First-principles data

DFT-HSE06 predicts that a silver dopant on a palladium site (site 1 of 3) in La2Pd4Ge3Si (P-4m2) (1 in 16) has a substitution energy of 1.21 eV.
PBEsol+DMFT gives a neutral yttrium antisite on the platinum site (4-fold site) in Y2CrPt3Si4 (P-4m2) (30-atom cell) a largest lasting moment of a d shell in the paramagnet of 3.193 μB and a largest instantaneous moment of a d shell of 3.499 μB.
DFT-r2SCAN predicts that Ba3Ca4 (I4/mmm) has a lattice constant a of 4.814 Å, a lattice constant c of 31.51 Å, a density of 2.602 g/cm³, a mean distance to the nearest neighbour of 3.992 Å and a shortest distance between two atoms of 3.904 Å.
DFT-r2SCAN gives a selenium dopant on an arsenic site (site 2 of 2) in Nb4AsP3 (Pm) (1 in 4) a theoretical gap between filled and empty levels of 0.000 eV.
DFT-PBEsol predicts that the (10-10) surface of FeCo4Pt (P6/mmm) (6.9 Å film) has a work function of 4.43 eV.
DFT-HSE06 gives SrInAlGe2 (P3m1) (remark: doubtful: it includes the strain energy of another functional's geometry) a formation energy of -0.36 eV/atom.
DFT-r2SCAN gives the (11-20) surface of KRuTeO6 (P312) (7.8 Å film) (remark: not the ground state) a magnetic moment of 0.18 μB/atom.
DFT-PBEsol predicts that Ti4AgAu5 (Cmmm) (remark: doubtful: the cell and its end members may not have kept one structure) has an energy of mixing from Ti2Au3 and Ti2Ag3 in the I4/mmm structure of -5.792 meV/atom.
DFT-PBEsol predicts that a cobalt dopant on an iron site (site 2 of 3) in Fe7Ni (I4/mmm) (1 in 28) has a density of states within about 0.4 eV of the Fermi level of 1.043 states/eV per atom, a spin polarisation near the Fermi level of -9.65 %, a net spin moment of the cell of 68.97 μB and a largest spin moment on one atom of 2.557 μB.
optPBE-vdW predicts that a bromine dopant on a sulfur site in UOS (P4/nmm) (1 in 8) (remark: doubtful: it includes the strain energy of another functional's geometry) has a substitution energy of 0.48 eV.
DFT-r2SCAN predicts that Cu3CaYS4 (P-43m) has a density of 3.701 g/cm³, a mean distance to the nearest neighbour of 2.518 Å, a lattice constant a of 5.857 Å and a mean distance from Cu to its 4 nearest neighbours of 2.525 Å.
DFT (LDA) predicts that Hf3Ta3ZrV2 (R3) (remark: doubtful: it includes the strain energy of another functional's geometry) has a formation energy of 0.13 eV/atom.